O substituting for N at the 180° domain wall on (11-20) in wurtzite GaN, armchair inversion domain boundary, defect charge state +1, one defect per 114 Å² of wall area, wall kept planar as it moves by PBEsol on r²SCAN+rVV10 geometries (remark: not checked against measurements) → energy barrier for moving the defect-free domain wall over the same wall area 2.176 eV
Gd dopant on the Hf site at the 180° (110) domain wall in orthorhombic Pca2_1 Hf0.5Zr0.5O2, reversed tetragonal distortion with in-register polar layers, layered cation order alternating along c, q = -1, site (0, 0, 0) of the nonpolar parent cell, 74 Å² of wall per defect, wall motion via oxygen crossing the cation plane by HSE06 on r²SCAN+rVV10 geometries (remark: not checked against measurements; depends on the cell's width) → energy barrier for moving the defect-free domain wall over the same wall area 0.283 eV